Si-C bond scission of Si(OH)₃-CH₂F by water in aqueous solution (cluster model of an as-made or plasma-exposed low-k film), associative mechanism, in pure water, 3 extra water molecules treated explicitly by PBE0-D3(BJ)/SMD//B3LYP-D4 (remark: this method missed its lab check) → Gibbs energy change ΔG for forming the prereaction complex from the separated reactants at 25 °C 4.8 kJ mol⁻¹, G(adduct intermediate) − G(separated reactants) at 25 °C 81.0 kJ mol⁻¹, G(TS2) − ΣG(isolated reactants) for Si–C breaking with 2 H transfers at 25 °C 175.5 kJ mol⁻¹, G(product complex) − G(separated reactants) at 25 °C -92.9 kJ mol⁻¹
aqueous cleavage of the Si-O bond of Si-OH at a corner of the cube Si8O12, whose other corners bear H (a cluster model of SiO2) by OH⁻, associative pathway, 3 additional explicit waters, etchant concentration 1 mol/L by ωB97M-V/C-PCM//B3LYP-D4 (remark: this method missed its lab check) → Gibbs energy change ΔG for forming the prereaction complex from the separated reactants at 25 °C -19.6 kJ mol⁻¹, Gibbs energy of activation for TS1 measured from the separated reactants (Si-O formation and H transfer, 25 °C) 44.4 kJ mol⁻¹, G(adduct intermediate) − G(separated reactants) at 25 °C 4.3 kJ mol⁻¹, ΔG_TS2 (Si-O breaking + H transfer, T = 25 °C, relative to the free reactants) 43.2 kJ mol⁻¹, G(product complex) − G(separated reactants) at 25 °C -19.8 kJ mol⁻¹
HF₂⁻ attack on a Sn(OH)₃-OSn(OH)₃ cluster representing SnO₂ with Sn–O bond rupture in aqueous medium, 4 extra explicit H2O, [etchant] = 1 M, incoming ligand coordinates to the metal first by r2SCAN-D4/SMD//B3LYP-D4 (remark: this method missed its lab check; includes the metal's uptake of water; the metal may hold too few waters; forms with a further bridge, which can be much lower, were left out) → Gibbs energy change ΔG for forming the prereaction complex from the separated reactants at 25 °C -114.6 kJ mol⁻¹, Gibbs energy of activation for TS1 measured from the separated reactants (Sn-F formation and H transfer, 25 °C) -88.3 kJ mol⁻¹, free-energy difference at 25 °C (first intermediate, with the bond intact and a non-water entering group attached to the metal, minus separated reactants) -150.0 kJ mol⁻¹, ΔG‡ of TS2 (Sn–F bond making with H transfer, 25 °C) measured from the separated reactants -109.3 kJ mol⁻¹, G_rel of intermediate 2 after coordination of a new non-water ligand to the metal and before bond cleavage (25 °C, reference: separated reactants) -167.9 kJ mol⁻¹, Gibbs free energy of TS3 (Sn-O bond cleavage) relative to the separated reactants at 25 °C -112.8 kJ mol⁻¹
aqueous cleavage of the Si-O bond of Si(CH3)3-OSi(OH)3 (a cluster model of a silylated oxide or low-k film) by two HF, explicit solvation by 3 extra waters, 1 molar etchant in preassociated form, direct channel, not via an adduct by PBE0-D3(BJ)/SMD//B3LYP-D4 (remark: this method missed its lab check) → Gibbs energy change ΔG for forming the prereaction complex from the separated reactants at 25 °C 16.9 kJ mol⁻¹